formula	space group	system	method	remark	result
Ni3Al	Pm-3m, cubic	P trapped at a vacancy of Al, P coordinated by 12 Ni	r2SCAN	run without spin, though r2SCAN would give the crystal moments; rough, from a coarse k-mesh	relaxation volume ΔV_rel -2.6 Å³
InP	-	Hf_i defect, in the energetically most favorable arrangement on its migration route	r2SCAN	this method missed its lab check	ΔV_rel (q = +2, E_F = E_V) 29.6 Å³; trace of the relaxation volume tensor for q = +2, E_F at the CBM 56.9 Å³
rutile GeO2	P42/mnm	Sn on Ge's site next to a vacancy of Ge, in the lowest form on its migration path	PBEsol	a rival form or path lies close; not checked against measurements	ΔV_rel (q = -4, E_F = E_V) 18.9 Å³; trace of the relaxation volume tensor for q = -4, E_F at the CBM -14.1 Å³
alpha-quartz SiO2	P3221, trigonal	nearest-neighbor Hf_Si–P_Si pair, lowest-energy structure taken separately for each charge	HSE06	not checked against measurements	ΔV_rel (q = +1, E_F = E_V) 12.8 Å³; trace of the relaxation volume tensor for q = +1, E_F at the CBM 29.6 Å³; linear strain dependence of the formation energy under in-plane biaxial tension on (001), defect charge +1, Fermi level pinned at the valence band edge -44 meV/%; strain sensitivity of the defect formation energy under [100] uniaxial tensile stress, signed minimum over orientations (q = +1, Fermi level at VBM) -55 meV/%; formation energy change per unit tensile strain under [100] uniaxial stress, highest value over orientations, q = +1, E_F at the valence band maximum 43 meV/%
monoclinic HfO2	-	nearest-neighbor Ba_Hf–W_Hf pair, lowest-energy structure taken separately for each charge	HSE06	not checked against measurements	ΔV_rel (q = -2, E_F = E_V) 18.9 Å³; trace of the relaxation volume tensor for q = -2, E_F at the CBM 18.8 Å³
BN	F-43m, cubic	nearest-neighbor C_B–O_N pair, lowest-energy structure taken separately for each charge	HSE06	not checked against measurements	ΔV_rel (q = -1, E_F = E_V) 6.0 Å³; trace of the relaxation volume tensor for q = -1, E_F at the CBM 5.5 Å³; biaxial strain coefficient of the defect formation energy ((001) plane, tensile positive), lowest value over all orientations, charge state -1, Fermi energy at the valence-band edge -341 meV/%; maximum dE_f/dε over defect orientations for biaxial tensile strain in the (001) plane, q = -1, E_F at the VBM -27 meV/%; strain sensitivity of the defect formation energy under [110] uniaxial tensile stress, signed minimum over orientations (q = -1, Fermi level at VBM) -245 meV/%; formation energy change per unit tensile strain under [110] uniaxial stress, highest value over orientations, q = -1, E_F at the valence band maximum 72 meV/%
HfZrO4	Pc	Ga on Hf's site next to Si on Hf's site, an ordered alloy, in its lowest form at each charge	DD-r2SCAN	not checked against measurements	ΔV_rel (q = -1, E_F = E_V) 2.9 Å³; trace of the relaxation volume tensor for q = -1, E_F at the CBM 0.8 Å³; linear strain dependence of the formation energy under in-plane biaxial tension on (001), defect charge -1, Fermi level pinned at the valence band edge -124 meV/%; formation energy strain slope, uniaxial tension ∥ [100], q = -1, E_F − E_VBM = 0 -86 meV/%
MgO	-	nearest-neighbor Sc_Mg–V_Mg pair, in the energetically most favorable arrangement on its migration route	PBEsol	not checked against measurements	ΔV_rel (q = -1, E_F = E_V) 4.6 Å³; trace of the relaxation volume tensor for q = -1, E_F at the CBM -5.1 Å³
AlN	-	nearest-neighbor Zn_Al–Zn_Al pair, lowest-energy structure taken separately for each charge	r2SCAN	not checked against measurements	ΔV_rel (q = -1, E_F = E_V) 6.9 Å³; trace of the relaxation volume tensor for q = -1, E_F at the CBM 0.2 Å³; linear strain dependence of the formation energy under in-plane biaxial tension on (001), defect charge -1, Fermi level pinned at the valence band edge -269 meV/%; strain sensitivity of the defect formation energy under [100] uniaxial tensile stress, signed minimum over orientations (q = -1, Fermi level at VBM) -101 meV/%; formation energy change per unit tensile strain under [100] uniaxial stress, highest value over orientations, q = -1, E_F at the valence band maximum -93 meV/%
Si	-	nearest-neighbor S_Si–N_i pair, lowest-energy structure taken separately for each charge	r2SCAN	-	relaxation volume of the defect with charge 0 9.7 Å³; minimum dE_f/dε over defect orientations for biaxial tensile strain in the (001) plane, charge state 0 -115 meV/%; biaxial strain coefficient of the defect formation energy ((001) plane, tensile positive), highest value over all orientations, charge state 0 8 meV/%; lowest slope of formation energy vs. tensile strain among defect orientations, uniaxial stress along [110], charge 0 -110 meV/%; strain derivative of the defect formation energy for uniaxial stress along [110] (tensile strain positive), charge state 0, maximum over defect orientations 15 meV/%
GaN	-	Ir_Ga defect, lowest-energy structure taken separately for each charge	r2SCAN	not checked against measurements	ΔV_rel (q = +1, E_F = E_V) 4.4 Å³; trace of the relaxation volume tensor for q = +1, E_F at the CBM 10.1 Å³; linear strain dependence of the formation energy under in-plane biaxial tension on (001), defect charge +1, Fermi level pinned at the valence band edge -162 meV/%; strain sensitivity of the defect formation energy under [100] uniaxial tensile stress, signed minimum over orientations (q = +1, Fermi level at VBM) -75 meV/%; formation energy change per unit tensile strain under [100] uniaxial stress, highest value over orientations, q = +1, E_F at the valence band maximum -14 meV/%
monoclinic ZrO2	-	Pd_i defect, in the energetically most favorable arrangement on its migration route	PBEsol	not checked against measurements	ΔV_rel (q = +2, E_F = E_V) 10.4 Å³; trace of the relaxation volume tensor for q = +2, E_F at the CBM 12.3 Å³